DFT results

[r2SCAN] trigonal Be2Pt2Si (space group P3m1): density = 11.02 g/cm³, energy above competing phases = 44 meV/atom, cohesive energy = 5.36 eV/atom, states at Fermi level = 0.24 per eV per atom